First-principles data

At the LDA level, ordered Cd₀.₅Mg₀.₅S₀.₂₅Se₀.₇₅ (#156) (remark: doubtful) shows a low-frequency dielectric constant of 8.6.
At the PBEsol level, RbScIn₂I₆ (#146) shows a low-frequency dielectric constant of 11.7.